Computed values

Formula & Space group & System & Functional & Remark & Result \\
\hline
Au2HgSiS3Te & No. 8 & - & r²SCAN & - & calculated band gap 0.19 eV \\
Mn2IrRu2PtAl2 & P-4m2 & - & r²SCAN & - & bulk modulus 218 GPa \\
Ca6W2N6O & No. 148 & - & r2SCAN+rVV10 & - & calculated band gap 1.55 eV \\
C10H4N2S2 & P21/c & - & rVV10 & - & mean electron effective mass 2.40 electron masses \\
Pd9CuSn2 & P4/mmm & - & r²SCAN & - & lattice constant a 3.990 Å; lattice constant c 11.67 Å; density 11.25 g/cm³; mean distance to the nearest neighbour 2.763 Å; shortest distance from Sn to its first shell of neighbours 2.794 Å; longest distance from Sn to its first shell of neighbours 2.851 Å \\
MgCd5S3Te3 & No. 156 & keeping the MgZn5S3Te3 lattice & HSE & - & calculated smallest direct gap 1.075 eV \\
CoNiCu intermetallic & No. 156 & - & vdW-DF-cx & doubtful: it includes the strain energy of another functional's geometry & energy relative to the P4/nmm structure 48.41 meV/atom \\
hafnium cobalt nickel silicide (Hf3CoNi2Si3) & No. 156 & - & TPSS & - & density of states within about 0.2 eV of the Fermi level 0.595 states/eV per atom \\
La2AsSe & No. 59 & - & HISS & - & calculated band gap 0.00 eV \\
RaCrSeO6 & P312 & at 6 GPa & SCAN & - & net magnetic moment 0.22 μB per atom \\
CaMgAu4 intermetallic & No. 216 & - & HSE & - & calculated band gap 0.00 eV \\
Sr2UP2O10 & C2/m & - & HLE16 & doubtful & hole mass (harmonic mean over directions) 4.620 m_e \\
ordered Mg0.75Zn0.25S & No. 215 & - & LDA & - & volume 21.1 Å³ per atom \\
NaSr2Fe2N3 & Cc & - & GGA-PBEsol & - & volume 15.6 Å³ per atom \\
Cd3Zn3Se5Te & No. 156 & - & HSE & - & calculated smallest direct gap 1.354 eV \\
ZrNbSi2Bi2 & No. 99 & -1.2% [001] uniaxial strain & GGA-PBEsol & doubtful & density of states within about 0.2 eV of the Fermi level 0.310 states/eV per atom \\
Ta3ZnN & Cmcm & - & HSE & - & volume 14.2 Å³ per atom \\
orthorhombic tridymite (silicon dioxide) & No. 20 & - & GGA-PBEsol & - & longest distance from Si to its first shell of neighbours 1.621 Å \\
C16H28AgN2O2 & No. 15 & - & r2SCAN+D3(BJ) & - & volume 8.7 Å³ per atom \\
Li2Ba2PBi & No. 187 & - & r²SCAN & doubtful & mean electron effective mass 0.40 electron masses \\
magnesium chromium nitride (Mg2CrN3) & No. 15 & - & AM05 & - & density of states within about 0.4 eV of the Fermi level 0.289 states/eV per atom; spin polarisation near the Fermi level 91.79 %; largest spin moment on one atom 1.102 μB \\
ordered GaP0.5Sb0.5 & No. 156 & ordered P3m1 structure with 50% unlike-atom pairs & SevenNet-0 (machine-learned potential) & - & volume 24.9 Å³ per atom \\
C28H20N2O2S2 & No. 14 & pressure: 2 GPa & r2SCAN+D3(BJ) & - & calculated band gap 1.21 eV \\
HfZr3Co4Pt4In4 & P-43m & spins tetrahedral & HISS & - & net magnetic moment 0.00 μB per atom \\